r2SCAN gives Hf3Zr [Pmm2] a calculated band gap of 0.0 eV.
r2SCAN predicts that Sc2TiRh5B2 [P4/mbm] has a permittivity at 633 nm (ε1) of 8.0 and a permittivity at 633 nm (ε2) of 17.
r2SCAN+U shifted to the HSE06 gap gives Li$_{2}$VF$_{5}$ [C2/c] an onset of direct absorption at 1 per μm of 6.30 eV, a calculated onset above band gap of 2.55 eV, an onset of direct absorption at 10 per μm of 7.14 eV, a direct absorption at 589 nm of 0.00 per μm and an efficiency of an ideal solar cell 0.5 μm thick by direct absorption of 0.1 %.
r2SCAN predicts that CaY$_{4}$ [I4/m] has a states at the Fermi level per eV per atom of its element (Ca 3d) of 0.43 and a states at the Fermi level per eV per atom of its element (Y 4d) of 0.79.
r2SCAN + SOC gives C$_{13}$H$_{9}$N$_{5}$O$_{5}$Zn [C2/c] a r2SCAN gap with the coupling of 3.36 eV.
r2SCAN predicts that Pd$_{4}$Cu$_{3}$Te [Fmmm] has an electrons per atom (filled shells, Pd 4d) of 9.4, a band centre from the Fermi level (filled shells, Pd 4d) of -3.11 eV, an electrons per atom (filled shells, Cu 3d) of 9.8, a band centre from the Fermi level (filled shells, Cu 3d) of -2.35 eV, an electrons per atom (filled shells, Te 5s) of 1.7 and a band centre from the Fermi level (filled shells, Te 5s) of -12.86 eV.
r2SCAN gives ScMgZr$_{2}$N [P4/mmm] (remark: metallic, and in good metals electrons carry most of the heat) an electronic thermal conductivity by Wiedemann Franz at 300 K of 30 W/(m K), a bulk over shear modulus of 1.45, a longitudinal sound speed of 6.93 km/s, a transverse sound speed of 4.15 km/s, a mean sound speed of 4.59 km/s, a Debye temperature of 518 K and a minimum lattice thermal conductivity of 1.2 W/(m K).
HSE06 predicts that NaRuIrP$_{2}$ [I$\bar{4}$m2] has a calculated band gap of 0.0 eV.
r2SCAN gives AgAl4 [I4/m] an interband ε2 (0.5 eV) of 112, an interband ε2 (0.75 eV) of 82, an interband ε2 (1 eV) of 54, an interband ε2 (1.25 eV) of 32, an interband ε2 (1.5 eV) of 23 and an interband ε2 (2 eV) of 25.
r2SCAN predicts that In$_{3}$Sn$_{5}$ [Pmmm] has an elastic constant (C44) of 3.7 GPa, an elastic constant (C55) of 26.0 GPa and an elastic constant (C66) of 2.4 GPa.
r2SCAN+U predicts that Ra2Cu(OH)6 [P21/c] has an energy of formation of -1.6 eV/atom.
r2SCAN predicts that Ca$_{3}$Pd$_{4}$Ge$_{4}$ [I$\bar{4}$3m] has an interband ε2 (0.5 eV) of 56, an interband ε2 (0.75 eV) of 30, an interband ε2 (1 eV) of 16, an interband ε2 (1.25 eV) of 16, an interband ε2 (1.5 eV) of 26 and an interband ε2 (2 eV) of 16.
HSE06 gives CsInH [R$\bar{3}$m] a calculated band gap of 0.0 eV.
r2SCAN predicts that MnPd$_{4}$Au [C2/m] (remark: metallic, and in good metals electrons carry most of the heat) has a bulk over shear modulus of 3.12, a longitudinal sound speed of 4.38 km/s, a transverse sound speed of 2.08 km/s, a mean sound speed of 2.34 km/s, a Debye temperature of 280 K and a minimum lattice thermal conductivity of 0.77 W/(m K).
r2SCAN gives Sr$_{3}$IrO$_{6}$ [P1] an energy above hull of 0.0 meV/atom, a cohesive energy of 5.26 eV/atom, a density of 6.44 g/cm³ and a formation energy with spin-orbit coupling of -2.313 eV/atom.
r2SCAN gives SrPd$_{3}$Zn$_{9}$ [C2/m] a permittivity at 633 nm (ε1) of -15 and a permittivity at 633 nm (ε2) of 12.
r2SCAN+rVV10 predicts that La$_{4}$IrPtI$_{2}$ [P2/m] has a mean interband ε2 from 800 to 2500 nm of 16.
r2SCAN gives Hf3Mn2Ga4 [C2/m] a nearest neighbours (Mn–Ga) of 2.49 Å and a nearest neighbours (Hf–Ga) of 2.82 Å.
r2SCAN gives Ti4InBi [Cmmm] a field gradient Vzz (In) of -11.5 ×10²¹ V/m², a field gradient's asymmetry (In) of 0.31, a quadrupole coupling size (In) of 214 MHz, a highest NQR line (In) of 35.4 MHz, a field gradient Vzz (Bi) of 7.59 ×10²¹ V/m² and a field gradient's asymmetry (Bi) of 0.74.
r2SCAN+rVV10 predicts that P [C2/m] has an energy of formation of 0.2 eV/atom. Experimentally, P (red) has a formation enthalpy of -17.6 kJ/mol (298.15 K).
r2SCAN predicts that SrNiSn$_{3}$ [I4mm] has a states at Fermi level with spin-orbit coupling of 0.33 per eV per atom.
r2SCAN gives K$_{3}$AmSi$_{2}$O$_{7}$ [Cmcm] an electron mass (along a) of 5.7 m_e.
r2SCAN + SOC predicts that BiI$_{2}$F [Immm] has a valence spin splitting of 0.00 meV, a valence spin splitting coefficient α of 0.00 eV Å, a conduction spin splitting of 0.00 meV and a conduction spin splitting coefficient α of 0.00 eV Å.
r2SCAN predicts that Ni$_{3}$Sb$_{2}$Te$_{2}$ [Cm] has an elastic constant (C46) of 1.1 GPa.